DFT results

Calculations on the (110) surface of ScHf4Zn5 (space group P4/mmm) (9.2 Å film) with r2SCAN+SOC yield a density of states within about 0.2 eV of the Fermi level of 0.801 states/eV per atom.
With PET-OMAD-S+D3(BJ) (machine-learned potential), we obtain for rhombohedral MgCs4AsP (space group R3m) a volume of 42.4 Å³/atom.
With DFT-LDA, we obtain for tetragonal Fr2AsOF5 (space group I4mm) (remark: doubtful: it includes the strain energy of another functional's geometry) an energy of formation of -2.53 eV/atom.
Calculations on the (110) face of tetragonal Al5Pt4Rh (space group P4/m) (9.5 Å film) with r²SCAN yield a density of states within about 0.2 eV of the Fermi level of 0.415 states/eV per atom.
With r²SCAN, we obtain for orthorhombic NiLu (space group Pnma) a density of states within about 0.2 eV of the Fermi level of 0.589 states/eV per atom.
With vdW-DF-C09, we obtain for the (110) face of tetragonal Co3Ti2Y (space group P4/mmm) (10.5 Å film) a density of states within about 0.2 eV of the Fermi level of 0.934 states/eV per atom.
With r²SCAN, we obtain for the (110) face of tetragonal In3AuTi4 (space group P4/mmm) (6.2 Å film) a calculated band gap of 0.00 eV.
With GGA-PBEsol, we obtain for the (001) face of monoclinic WNiO4 (space group P21/c) (10.0 Å film) a largest spin moment on one atom of 1.508 μB.
With r²SCAN, we obtain for a neutral vacancy on the iodine sublattice (site 1 of 3) in a sheet of HgI2 (24-atom cell) a height between the outermost atoms of 6.978 Å, a mean outward shift of the defect site's first shell of neighbours of 0.979 Å and a largest shift of a host atom of 0.981 Å.
Calculations on Ru substituting for Mg in geikielite (MgTiO3) (space group R-3) (1 in 8) with HSE (remark: doubtful) yield a calculated widest gap near the Fermi level of 2.576 eV. In the lab, undoped MgTiO3 (geikielite, R-3) shows a band gap of 3.7 eV.
With HSE, we obtain for the (11-20) face of trigonal Pb2NaRbAs2 (space group P3m1) (8.5 Å film) an electron affinity of 2.85 eV.
With GGA-PBEsol, we obtain for Zr2VFe3 (space group R-3m) a lattice constant a of 5.048 Å and a lattice constant c of 11.41 Å.